SevenNet-l3i5 (machine-learned potential) gives BeZnGe2Bi4 (I-4) a bulk modulus B_0 of 39 GPa.

Stillinger-Weber (force field) gives Zn3Hg4CdSe8 (R3m, no. 160) a bulk modulus B_0 of 58 GPa.

GGA-PBEsol predicts that AlPt2Pd2 (C2/m, no. 12) has a bulk modulus B_0 of 224 GPa.

GGA-PBEsol predicts that SnPd2Ni (P4/mmm, no. 123) has a bulk modulus B_0 of 181 GPa.